## CH2C(N)CH2O adsorbed on the Cu (111) facet
rev-vdW-DF2 results
d(C_ads–Cu_surf), shortest: 2.18 angstrom
d(N_ads–Cu_surf), shortest: 1.92 angstrom
d(O_ads–Cu_surf), shortest: 2.00 angstrom
r_max(C–H), adsorbate-internal bonds: 1.11 angstrom
maximum C-C bond length within the adsorbate: 1.54 angstrom
r(C–N) within the adsorbate: 1.34 angstrom